DFT results

Within r²SCAN on HSE06 geometries, the P_N–Fe_Ga complex in GaN (charge -1, spin 2, about Cs symmetry, nucleus: Ga with 4 N at 1.90 to 1.96 Å, 3.22 Å from the atom with the most spin, mean of 2 alike) is found to have a ⁶⁹Ga quadrupolar coupling constant CQ of -12.1 MHz and a net unpaired spin inside the atomic Voronoi polyhedron of 0.008 electrons.